Q: What does HSE06 ΔSCF on r²SCAN+rVV10 geometries give for a surface Hf atom (bonded to 6 O, and to F of the adsorbate; 1.4 Å below the adsorbate-free surface's top heavy atom; one of 2 alike) beside intact adsorbed SiF4 on clean monoclinic HfO₂(-111) surface (coverage 0.76 × 10¹⁴ cm⁻²) (remark: its lab check passed, but had no case like this; at best metastable, as a reacted form is lower; less sure for a transition metal in a compound)?
A: The core-level Hf 4f7/2 binding-energy shift (relative to the substrate's own line) is 0.26 eV.